Task: estimate the DFT-PBE result for monoclinic Ba2TiRuO6 (barium titanium ruthenium oxide) in C2/m, #12.
Answer: volume per atom 14 Å3/atom

Q: What does DFT-PBEsol give for CdMg3Te4 in Cm?
A: The volume per atom is 34 Å3/atom.